First-principles data

| compound | space group | case | theory | remark | result |
|---|---|---|---|---|---|
| tetragonal Ba3Mg4Zn4 | I-42m, tetragonal | neutral antisite magnesium on the zinc sublattice (MgZn), simulation box of 33 atoms | MS0 | - | density of states within about 0.4 eV of the Fermi level 0.770 states/eV per atom |
| cubic TaNi3 | Pm-3n, cubic | - | hybrid DFT (HSE06) | - | density of states within about 0.4 eV of the Fermi level 0.523 states/eV per atom |
| LuAg4 | C2/m | neutral Lu vacancy, 30-atom cell | HISS | - | density of states within about 0.4 eV of the Fermi level 0.290 states/eV per atom |
| trigonal CsRbHgF6 | P3m1, trigonal | neutral rubidium self-interstitial (Rb_i), simulation box of 27 atoms | DFT (r2SCAN) | doubtful: the average over energy may be far from the value at the Fermi level itself, and can even change the other way | density of states within about 0.4 eV of the Fermi level 0.564 states/eV per atom |
| Ag3Cu2Al3 | P3m1 | neutral Al-on-Cu antisite (next to 3 Al and 9 Cu), 32-atom cell | DFT (LDA) | - | density of states within about 0.4 eV of the Fermi level 0.322 states/eV per atom |
| tetragonal Ta3W2Fe | P4/mmm, tetragonal | - | BLYP | - | density of states within about 0.4 eV of the Fermi level 0.686 states/eV per atom; spin polarisation near the Fermi level 19.10 %; largest spin moment on one atom 1.067 μB |
| cubic CaCu7O12 | Im-3, cubic | neutral missing oxygen atom (VO), simulation box of 40 atoms | hybrid DFT (HSE06) | - | density of states within about 0.4 eV of the Fermi level 0.252 states/eV per atom |
| MgLaAgSi2 | I-4m2 | neutral Ag vacancy, 25-atom cell | MVS | - | density of states within about 0.4 eV of the Fermi level 0.327 states/eV per atom |
| tetragonal YbRu2Ge2 | I4/mmm, tetragonal | neutral antisite germanium on the ruthenium sublattice (GeRu), simulation box of 25 atoms | hybrid DFT (HSE06) | - | density of states within about 0.4 eV of the Fermi level 0.387 states/eV per atom |
| tetragonal RhCo8 | I4/mmm, tetragonal | - | DFT (PBEsol) | - | density of states within about 0.4 eV of the Fermi level 1.205 states/eV per atom; spin polarisation near the Fermi level -47.18 %; largest spin moment on one atom 1.727 μB |
| orthorhombic NbRh | Pmma, orthorhombic | - | BLYP | - | density of states within about 0.4 eV of the Fermi level 0.913 states/eV per atom |
| Nb2RuIr3 | P2/m | - | DFT (PBEsol) | doubtful: it relaxed to a cell whose proportions differ from the given one's by over 8% | density of states within about 0.4 eV of the Fermi level 0.544 states/eV per atom |
| monoclinic La2CuSi2 | C2/m, monoclinic | substitutional tin on the silicon site (SnSi) (3-fold site), site fraction 1/12 | r2SCAN+SOC | - | density of states within about 0.4 eV of the Fermi level 0.579 states/eV per atom |
| Ti3Nb13 | Amm2 | Sn substituting for Nb (site 3 of 7), 1 in 26 | DFT (r2SCAN) | - | density of states within about 0.4 eV of the Fermi level 1.321 states/eV per atom |
| cubic CuSbTe | P2_13, cubic | substitutional phosphorus on the tellurium site (PTe), site fraction 1/8 | PBEsol+D3 | - | density of states within about 0.4 eV of the Fermi level 0.460 states/eV per atom |
| triclinic Hf3Ti5C2N4 | P1, triclinic | - | HISS | - | density of states within about 0.4 eV of the Fermi level 0.256 states/eV per atom |
| tetragonal Co2NiAl | P4/mmm, tetragonal | neutral antisite cobalt on the nickel sublattice (CoNi), simulation box of 32 atoms | AM05 | - | density of states within about 0.4 eV of the Fermi level 1.268 states/eV per atom; spin polarisation near the Fermi level -58.31 %; net spin moment of the cell 22.51 μB; largest spin moment on one atom 1.245 μB |
| Mo3Cu4Al4 | Cm | neutral Cu vacancy (site 1 of 4), 33-atom cell | DFT (PBEsol) | - | density of states within about 0.4 eV of the Fermi level 0.568 states/eV per atom |
| tetragonal ZrCuGaGe | P4/nmm, tetragonal | - | r2SCAN+SOC | - | density of states within about 0.4 eV of the Fermi level 0.466 states/eV per atom |
| triclinic Hf3Zr9Mo3C13F2 | P1, triclinic | pair in the close arrangement | r2SCAN+SOC | - | density of states within about 0.4 eV of the Fermi level 0.321 states/eV per atom |
| cubic ZrNiCuAl | F-43m, cubic | substitutional gallium on the aluminum site (GaAl), site fraction 1/8 | hybrid DFT (HSE06) | - | density of states within about 0.4 eV of the Fermi level 0.318 states/eV per atom |
| orthorhombic Hf2Cu3Ga | Fmmm, orthorhombic | substitutional silver on the copper site (AgCu) (site 1 of 2), 16.7% Ag-doped | r2SCAN+SOC | - | density of states within about 0.4 eV of the Fermi level 0.640 states/eV per atom |
| YZnGa2 | P4/mmm | Lu substituting for Y, 1 in 8 | hybrid DFT (HSE06) | - | density of states within about 0.4 eV of the Fermi level 0.280 states/eV per atom |
| monoclinic Sc5ZrSb6 | C2/m, monoclinic | - | BLYP | - | density of states within about 0.4 eV of the Fermi level 0.339 states/eV per atom |
| Ca2Cu2AsSb | P-6m2 | neutral Cu vacancy (next to 3 As), 24-atom cell | r2SCAN+SOC | - | density of states within about 0.4 eV of the Fermi level 0.145 states/eV per atom |
| Ti3Fe8Al | P3m1 | neutral Ti vacancy (next to 12 Fe and 4 Ti), 36-atom cell | DFT (PBEsol) | - | density of states within about 0.4 eV of the Fermi level 1.126 states/eV per atom; spin polarisation near the Fermi level -2.69 %; net spin moment of the cell 20.2 μB; largest spin moment on one atom 1.298 μB |
| orthorhombic TaPt2Ni | Pmmn, orthorhombic | substitutional titanium on the tantalum site (TiTa), site fraction 1/8 | DFT (PBEsol) | - | density of states within about 0.4 eV of the Fermi level 0.565 states/eV per atom |
| triclinic Hf3Ni4As4 | P1, triclinic | substitutional silicon on the arsenic site (SiAs) (site 1 of 4), site fraction 1/12 | DFT (r2SCAN) | - | density of states within about 0.4 eV of the Fermi level 0.337 states/eV per atom |
| cubic Ca2Rh6B | Fm-3m, cubic | neutral missing boron atom (VB), simulation box of 36 atoms | DFT (PBEsol) | - | density of states within about 0.4 eV of the Fermi level 0.866 states/eV per atom |
| Hf3P | Cmcm | neutral P vacancy, 24-atom cell | DFT (r2SCAN) | - | density of states within about 0.4 eV of the Fermi level 0.645 states/eV per atom |
| trigonal Hf2VC3 | P-3m1, trigonal | substitutional boron on the carbon site (B_C) (next to 3 Hf and 3 V), site fraction 1/12 | DFT (r2SCAN) | - | density of states within about 0.4 eV of the Fermi level 0.312 states/eV per atom |
| SrAuAg | Pnma | Ba substituting for Sr, 1 in 8 | HISS | - | density of states within about 0.4 eV of the Fermi level 0.288 states/eV per atom |